Calculated properties

Crystal	Space group	Theory	Formation energy [eV per atom]
ordered GeSe0.5S0.5	R3m	r²SCAN+rVV10	-0.25
Ca2Bi2Te5	P-3m1	r²SCAN+rVV10	-0.99